PPd8Si2(2 0 1) surface (space group C2/m, No. 12) by r²SCAN (remark: on (201), next to Pd) => r²SCAN barrier height ΔE‡ for dissociating adsorbed H2O 1.34 eV, dissociative adsorption barrier of gas-phase H2O (r2SCAN) 0.87 eV, dissociative chemisorption energy of H2O with fragments on neighbouring sites at the r²SCAN level 0.25 eV, r2SCAN transition-state energy for H2O dissociation 0.872 eV
O5SrV2 (space group Pmmn, No. 59) by r2SCAN+rVV10 => largest local moment 0.69 Bohr magnetons, magnetisation μ0M 0.00 T, magnetic energy difference ΔE = E_other − EFM (lowest-energy other order) -23 meV per magnetic atom